First-principles data

With PBEsol, we obtain for the (100) face of MgK2GeS4 (space group I-42m, #121) (3.8 Å film) a valence band maximum below the vacuum level of 5.9 eV.

With LDA, we obtain for the (110) face of intermetallic Ag4CuAl3 (space group P2/m, #10) (4.9 Å film) an electron work function of 4.6 eV.

With vdW-DF-C09, we obtain for Zn at the Fe position (site 1 of 2) in FeCl3 (iron chloride) (space group P1, #1) (1 in 8) (remark: doubtful: it includes the strain energy of another functional's geometry) an energy of substitution of 0.3 eV.

With PBEsol, we obtain for Re substituting for Fe in FePt3 (space group P4/mmm) (1 in 8) a DOS within ~0.4 eV of EF of 0.981 states/eV per atom, a spin polarization around the Fermi energy of -6.51 %, a M_tot per cell of 4.602 μ_B and a maximum site-projected spin moment of 3.318 μ_B.

Calculations on Y at the Sn position in kesterite-type SnZnCu2S4 (1 in 4) with AM05 yield an energy of substitution of -3.0 eV.

With LDA, we obtain for ordered RbCl0.8I0.2 (space group C2/m, #12) a calculated minimum direct band gap of 3.503 eV.

Calculations on Pt at the Ir position (10-fold site) in intermetallic ZrIrSn (space group P-62c, #190) (1 in 12) with r2SCAN yield a DOS within ~0.4 eV of EF of 0.323 states/eV per atom.

Calculations on Au at the Ni position (site 3 of 4) in intermetallic CoPdNi (space group P3m1, #156) (25% Au) with PBEsol yield a lattice parameter along the a axis of 2.636 Å, a lattice constant c of 25.15 Å, an average of the 12 shortest interatomic distances from the doping site of 2.723 Å and a relative change in mean atomic volume of 4.930 %.

With PET-MAD-S 1.6 (machine-learned potential), we obtain for Ca6CuPdGa6Sn4 (space group P-62m) an isotropic shear modulus μ (Hill approximation) of 28.85 GPa, an E_Hill of 73.24 GPa, an elastic constant C11 of 80.31 GPa, an elastic constant C12 of 37.64 GPa, an elastic constant C13 of 37.05 GPa and an elastic constant C33 of 93.51 GPa.

Calculations on KGaH (potassium gallium hydride) (space group C2/m, #12) with PBEsol yield a volume of 21 Å3/atom.

Calculations on Cl at the S position (site 1 of 2) in PtSnS2Te2 (space group P3m1, #156) (1 in 8) with LDA (remark: doubtful: it includes the strain energy of another functional's geometry) yield an energy of substitution of -0.5 eV.

Calculations on TaNiSi (tantalum nickel silicide) (space group R-3m, #166) with PBEsol yield a lowest ω_opt(Γ) (< 0 if imaginary) of 81.04 cm^-1.

With DD-PBE0, we obtain for Hg at the In position in pyrochlore In2Si2O7 (1 in 8) (remark: doubtful: the moment doesn't fit the electron count, so bands are partly filled on this k-mesh) a calculated widest DOS gap near the Fermi level EF of 3.054 eV, a calculated HOMO-LUMO gap of 0.000 eV, a M_tot per cell of 0.500 μ_B and a maximum site-projected spin moment of 0.128 μ_B.

With r²SCAN+rVV10, we obtain for the neutral Pd vacancy (next to 4 Pd and 8 Zn) in intermetallic TiPd3Zn2 (space group P4/mmm, #123) (24-atom cell) a DOS within ~0.4 eV of EF of 0.450 states/eV per atom, a spin polarization around the Fermi energy of 17.74 %, a M_tot per cell of 3.014 μ_B and a maximum site-projected spin moment of 0.661 μ_B.

With r2SCAN, we obtain for MnNa2SiSe4 (space group P-4, #81) a maximum site-projected spin moment of 4.405 μ_B.

Calculations on the (100) face of BaAuAl2Ge (barium gold aluminum germanide) (space group I4mm, #107) (11.1 Å film) with r2SCAN yield an electron work function of 3.4 eV.

With r²SCAN+D3(BJ), we obtain for Pt2TaSeS4Te (space group Cm, #8) an average distance between Se and its 3 nearest neighbours of 2.556 Å and an average distance between S and its 3 nearest neighbours of 2.449 Å.

With PBEsol, we obtain for the (11-20) face of MgZn2P2 (magnesium zinc phosphide) (space group P-3m1, #164) (3.9 Å film) a valence band maximum below the vacuum level of 5.1 eV.

With PBEsol, we obtain for Ag3SeF2 (space group Immm, #71) an elastic Debye temperature θD of 120.7 K.

Calculations on the (010) surface of Hf3Se (space group Cmcm) (10.2 Å film) with PBEsol yield an electron work function of 4.0 eV.

Calculations on the (010) face of intermetallic Sc2Ni2Zn (space group Immm, #71) (7.7 Å film) with HSE06 (remark: doubtful: it includes the strain energy of another functional's geometry) yield a surface energy σ of 1.8 J/m2.

With PBEsol+SOC, we obtain for the (110) face of intermetallic Ta2WMn (space group P4/mmm, #123) (4.4 Å film) a surface energy σ of 3.0 J/m2.

Calculations on Nb at the Ge position (site 2 of 2) in Ge3N4 (space group P31c, #159) (1 in 12) with LDA (remark: doubtful: it includes the strain energy of another functional's geometry) yield an energy of substitution of 0.2 eV.

Calculations on Ga at the Si position in LiNi2Si (lithium nickel silicide) (space group Fm-3m, #225) (1 in 8) with HSE06 yield an energy of substitution of 0.6 eV.

With PBEsol, we obtain for the (100) face of DyIr2Si2 (dysprosium iridium silicide) (space group I4/mmm, #139) (4.0 Å film) an electron work function of 4.5 eV.

With SCAN+rVV10, we obtain for the (11-20) face of Na2Li2SrP2 (sodium lithium strontium phosphide) (space group R-3m, #166) (11.1 Å film) (remark: doubtful: it includes the strain energy of another functional's geometry) a surface energy σ of 0.8 J/m2.

Calculations on the (111) face of intermetallic Fe3Sn (space group Pm-3m, #221) (4.3 Å film) with PBEsol yield an electron work function of 4.6 eV.

With HSE06, we obtain for Y2Ta2C3 (yttrium tantalum carbide) (space group C2/m, #12) (remark: doubtful: it includes the strain energy of another functional's geometry) an enthalpy of formation of -0.6 eV per atom.

With r2SCAN, we obtain for Fe4Bi2SO8 (space group Pm, #6) (close pair) (remark: not the ground state; doubtful: the moment doesn't fit the electron count, so bands are partly filled on this k-mesh) a calculated widest DOS gap near the Fermi level EF of 0.573 eV.

Calculations on the (11-20) face of ordered MgSe0.5Te0.5 (space group P3m1, #156) (13.2 Å film) with mTASK yield an electron affinity χ of 1.2 eV.

With HSE06, we obtain for intermetallic La2Au3AgAl4 (space group C222, #21) a DOS within ~0.4 eV of EF of 0.433 states/eV per atom.

Calculations on the (110) face of SrAu2Ge2 (strontium gold germanide) (space group P4/nmm, #129) (8.9 Å film) with HSE12s yield an electron work function of 3.9 eV.